Computed values

## α-cristobalite SiO2(101) with 4.9 single silanols per nm², Br atom (bonded to Ti; one of 4 alike) of intact adsorbed TiBr4, coverage 0.61 per nm²
r2SCAN on r2SCAN+rVV10 geometries results
ground-state q_Bader(Br): -0.45 e
Bader charge on core-ionised Br, counting the hole's positive charge: 0.14 e
change in adsorbate Bader electron population from the ground state to the core-hole state (overestimates electron transfer): 0.07
range of initial-state Br 3d5/2 core-level shifts among like atoms (max − min): 0.21 eV

## pristine (010) facet of Pnma NiSi (smallest lattice constant b), Br atom (bonded to Si of the surface) of reacted HBr (split into Br (on Si) and H (on Si)), adsorbate coverage of 0.89 per nm²
r2SCAN on r2SCAN+rVV10 geometries results
remark: the thin slab distorts; the surface is metastable, as it has a lower form; other products may be lower
ground-state q_Bader(Br): -0.67 e
Bader charge on core-ionised Br, counting the hole's positive charge: -0.04 e
change in adsorbate Bader electron population from the ground state to the core-hole state (overestimates electron transfer): 0.37

## bare Cu(111), Br atom (bonded to 3 Cu of the surface; one of 2 alike) of reacted Br2 (split into 2 × Br (on Cu)), coverage 1.14 per nm²
r2SCAN on r2SCAN+rVV10 geometries results
remark: other products may be lower
ground-state q_Bader(Br): -0.44 e
Bader charge on core-ionised Br, counting the hole's positive charge: 0.03 e
change in adsorbate Bader electron population from the ground state to the core-hole state (overestimates electron transfer): 0.57

## gaseous gallium tribromide (GaBr3), Br atom (bonded to Ga; one of 3 alike), molecule in isolation
r2SCAN on r2SCAN+rVV10 geometries results
ground-state q_Bader(Br): -0.44 e
Bader charge on core-ionised Br, counting the hole's positive charge: 0.21 e